DFT results

Task: estimate the r2SCAN meta-GGA result for Ga₅Ni₂La₄ (space group P2/m).
Answer: average Bader volume per La atom 24.4 Å^3, average Bader volume per Ni atom 19.0 Å^3 and average Bader volume per Ga atom 24.6 Å^3

Task: estimate the r2SCAN+rVV10 shifted to the HSE06 gap result for RbNpS2 (space group P63/mmc).
Answer: photon energy at which the direct absorption coefficient reaches 10 μm⁻¹ 1.70 eV and η_max of an ideal 0.5 μm thick solar cell (direct transitions only) 32.4 %

Q: What does r2SCAN meta-GGA give for Co₂K₅O₄ (space group P-1)?
A: The E_form is -1.3 eV per atom.

Q: What does r2SCAN shifted to the HSE06 gap give for PuRh₃Na₃S₈ (space group R-3m)?
A: The calculated onset energy in excess of the band gap E_g is 0.45 eV, the photon energy at which the direct absorption coefficient reaches 10 μm⁻¹ is 2.55 eV, the direct absorption coefficient at 589 nm is 0.64 per μm and the η_max of an ideal 0.5 μm thick solar cell (direct transitions only) is 18.7 %.

Task: estimate the r2SCAN+rVV10 result for YSr₂Te₃ (space group C2/m).
Answer: Y 4d orbital occupancy per atom 2.1, Te 5s orbital occupancy per atom 1.8, mean energy of the filled tellurium 5s states measured from the Fermi level -12.42 eV, Te 5p orbital occupancy per atom 5.1 and mean energy of the filled tellurium 5p states measured from the Fermi level -4.03 eV

Task: estimate the HSE06 hybrid DFT result for CrSbS₄ (space group C2/m).
Answer: calculated min. direct gap 1.31 eV and calculated band gap in the presence of spin-orbit coupling 0.89 eV

Task: estimate the r2SCAN meta-GGA result for SnIn₂Y (space group P4/mmm).
Answer: mean atomic volume 25 Å3/atom

Task: estimate the HSE06 hybrid DFT result for Li₈P₂Se (space group Immm).
Answer: calculated band gap 2.2 eV

Task: estimate the r2SCAN meta-GGA result for PbHgYb (space group P6₃/mmc).
Answer: Yb-5d N(E_F) per eV per Yb atom 0.58, Yb-4f N(E_F) per eV per Yb atom 0.63, Hg-5d N(E_F) per eV per Hg atom 0.042, Pb-6s N(E_F) per eV per Pb atom 0.030 and Pb-6p N(E_F) per eV per Pb atom 0.68

Task: estimate the r2SCAN+rVV10 result for Cs2PrNdS4 (space group P2/m).
Answer: electron band mass 0.51 m_0

Task: estimate the r2SCAN meta-GGA result for Al₂IrBa (space group Cmcm).
Answer: Ba-5d N(E_F) per eV per Ba atom 0.35, Ir-5d N(E_F) per eV per Ir atom 0.31 and Al-3p N(E_F) per eV per Al atom 0.37

Experiment gives Ni0.5Zn0.5Fe2O4 (alloy, Fd-3m) an optical gap of 1.98 eV (ceramic, direct, sintered at 900 C).
Q: What does HSE06 hybrid DFT give for Fe₄NiZnO₈ (space group R3m)?
A: The calculated band gap is 2.2 eV.